First-principles data

compound  symmetry  method  result  experiment
potassium niobate  #221  HSE06  unit-cell edge length a 3.980 Å; calculated density 4.741 g/cm^3; avg. NN distance rNN 2.155 Å; mean Nb–neighbor distance (6 nearest neighbors) 1.990 Å  a = 4.007 Å (perovskite, single lattice constant given, cubic cell implied), density 4.634 g/cm³ (cubic perovskite, calculated from crystal structure)
SrIn2I4  C2/m  PBEsol  mh* (harmonic average over directions) 1.342 m₀; modulus of rigidity (Hill average) 5.40 GPa; Young's modulus E in the Hill approximation 13.90 GPa; polycrystalline Poisson's ratio ν (Hill average) 0.286; aggregate compressional wave velocity VP 1.945 km s⁻¹  -